Simulation summary

* Ni substituting for Al at the Σ3 (111)[1-10] symmetric tilt grain boundary in NiAl with the CsCl structure, substituting on the most compressed Al site, one antisite atom per 0.57 nm²: r2SCAN meta-GGA (remark: not checked against measurements) ΔE_seg from a substitutional site in bulk NiAl (negative = attractive) -0.08 eV